Computed values

With r2SCAN+rVV10, we obtain for CoPt2Ni(100) surface in I4/mmm, no. 139 (7.5 Å thin film) a net moment of 1.00 μB per atom. Calculations on a neutral As-on-Se antisite (As_Se) (site 1 of 2) in Sc5AsSe4 in Immm, no. 71 (30 atoms per supercell, pure elements as reference) with r²SCAN yield a defect formation energy of 0.19 eV. With PET-OMat-S (machine-learned potential), we obtain for Mn5ZnGa4 in P4/mmm, no. 123 an elastic constant C44 of 82.18 GPa, a Poisson's ratio (Hill average) of 0.220, a longitudinal speed of sound in a polycrystal of 4.808 km/s, a transverse speed of sound in a polycrystal of 2.879 km/s and an elastic Debye temperature of 398.1 K. With PBEsol, we obtain for Hf at the Bi position (Hf_Bi) in a sheet of NiBi2F8 (1 out of 6) (remark: not the ground state) an ionization potential of 5.02 eV. Calculations on a neutral Nb-site vacancy (V_Nb) (site 5 of 5) in Nb14ZnSn in P4/mmm, no. 123 (32 atoms per supercell, pure elements as reference) with optPBE-vdW (remark: doubtful: it includes the strain energy of another functional's geometry) yield a defect formation energy of 2.14 eV. Calculations on Ni at the Zn position (Ni_Zn) in La2Rh4ZnGa3 in P-4m2, no. 115 (1 out of 4) with r²SCAN yield a density of states within about 0.4 eV of the Fermi level of 0.514 states/eV per atom. Calculations on Ir5Pt(100) surface in Cmmm, no. 65 (7.7 Å thin film) with vdW-DF-cx yield a work function of 5.56 eV. With PET-OMat-S+D3(BJ) (machine-learned potential), we obtain for Sb at the S position (Sb_S) in beta-GaS (1 out of 16) a substitution energy of 2.59 eV. With r²SCAN, we obtain for the (101) surface of RhPtCu4 in P4/mmm (10.5 Å film) a surface energy of 1.92 J/m². Calculations on ScBi3S6 in R-3, no. 148 with LDA yield a shear modulus (Hill average) of 15.35 GPa, a Young's modulus (Hill average) of 42.51 GPa, an elastic constant C11 of 81.53 GPa and an elastic constant C12 of 41.66 GPa. With r²SCAN, we obtain for Ga3Al2N4P in Cm, no. 8 a lattice constant a of 5.649 Å, a lattice constant b of 3.261 Å and a lattice constant c of 13.71 Å. Calculations on a neutral Ga-site vacancy (V_Ga) (site 3 of 6) in InGa6As6Sb in Cm, no. 8 (42-atom supercell) with HSEsol (remark: doubtful) yield a net spin moment of the cell of 1 μB and a largest spin moment on one atom of 0.192 μB. With MACE-MPA-0 (machine-learned potential), we obtain for LiMgSc8Ag2Zn4 in P2/m a volume of 19.8 Å³ per atom. Calculations on a neutral In-site vacancy (V_In) (site 1 of 4) in In4Ga2PAs5 in P1, no. 1 (36 atoms per supercell, pure elements as reference) with r²SCAN yield a defect formation energy of 3.66 eV. With HSE12+SOC, we obtain for WMo2Si6(001) surface in Fmmm, no. 69 (6.8 Å thin film) (remark: doubtful: it includes the strain energy of another functional's geometry) a surface energy of 2.58 J/m². Calculations on a neutral Ge vacancy in La3AgAl3Ge2 in P31m (27-atom cell, from the pure elements) with HSE06 (remark: doubtful: it includes the strain energy of another functional's geometry) yield a defect formation energy of 1.93 eV. With HSE06, we obtain for a sheet of FeMoO4Cl in P4/nmm, no. 129 (2L) (remark: not the ground state) a net moment of 0.71 μB per atom. Calculations on TaO(110) surface in Pm-3m, no. 221 (12.8 Å thin film) with AM05 yield a theoretical band gap of 0.00 eV. Calculations on a neutral Te vacancy (next to 1 Cd, 2 Mg and 1 Zn) in Mg2CdZnTe4 in Amm2 (48-atom cell, from the pure elements) with r2SCAN+SOC (remark: doubtful: it includes the strain energy of another functional's geometry) yield a defect formation energy of 3.13 eV. Calculations on CaAuZn3(110) surface in Cmcm, no. 63 (5.1 Å thin film) with HSE06 yield a theoretical band gap of 0.00 eV. With r2SCAN+D3(BJ), we obtain for ScTeI in P3m1 a lattice constant a of 4.108 Å and a lattice constant c of 6.832 Å. With r2SCAN+D3(BJ)-ATM, we obtain for Sb substituting for Ti in 1T-TiTe2 in P-3m1 (1 in 9) a substitution energy of 2.79 eV. Calculations on In substituting for Sn in ZrIrSn in P-62c (1 in 12) with PBEsol yield a substitution energy of 0.42 eV. With HSEsol, we obtain for MgRhIn2(001) surface in Cmcm, no. 63 (4.2 Å thin film) (remark: doubtful: it includes the strain energy of another functional's geometry) a surface energy of 1.22 J/m².